DFT results

crystal & symmetry & theory & density of states within about 0.4 eV of the Fermi level [states/eV per atom] \\
\hline
monoclinic Ag₃PtMg₂ & P2/m & AM05 & 0.300 \\
orthorhombic ordered CaGa₀.₅Al₀.₅ & Cmcm & PBEsol & 0.627 \\